First-principles data

With r2SCAN+rVV10, we obtain for the (11-1) face of monoclinic ordered MgGeAs1.5P0.5 [No. 5] an E_surf of 0.82 J/m^2.

Calculations on the (114) face of tetragonal Ca2 P3 Pd2 Pt2 [No. 119] with r2SCAN yield a work function of 4.17 eV.

With r2SCAN, we obtain for monoclinic O4 Sr1 W1 [No. 14] a modulus of elasticity in shear of 31 GPa and a Young's modulus (Y) of 81 GPa.

Calculations on tetragonal Cl4 Cs2 Mn1 [No. 139] with r2SCAN+U+rVV10 yield a D_calc of 3.51 g/cc and an energy above the convex hull of competing phases of -3 meV atom⁻¹.

Calculations on the (210) surface of FeB-type HfSi [Pnma] with RPBE yield an Ead of H using RPBE of -0.05 eV.

With r2SCAN, we obtain for the (011) face of orthorhombic La2 Ni1 [No. 62] (no spin) an E_surf of 0.86 J/m^2.

Calculations on orthorhombic Cu1 La3 Si2 [No. 62] with r2SCAN+rVV10 yield a D_calc of 5.71 g/cc, an energy above the convex hull of competing phases of 7 meV atom⁻¹, a cohesive energy of 5.05 eV atom⁻¹ and a density of states at the Fermi level of 0.51 per eV per atom.

Calculations on the (100) surface of Hf5Sn2 [C2/m] with r2SCAN yield an E_surf of 1.66 J/m^2.

Calculations on orthorhombic Te5 Ti1 [No. 63] with LDA yield a mean atomic volume of 29.6 Å^3/atom.

Calculations on monoclinic Ru1 S1 Sb1 [No. 14] with DD-RSH-CAM with spin-orbit coupling yield a theoretical DD-RSH-CAM minimum direct gap minus fundamental gap of 0.19 eV.

Calculations on Sr2CdSbP [Cmc21] with a search for surface states (r2SCAN) yield a theoretical surface electronic gap from a semilocal exchange-correlation functional of 0.76 eV.

With r2SCAN, we obtain for cubic Mg1 Pd2 Sb1 [No. 225] a magnetic moment of 0.00 μB/atom.